Computed values

At the DFT-r2SCAN level, tetragonal Ti4Al2Te (P4/nmm) shows a volume per atom of 17 Å^3/atom.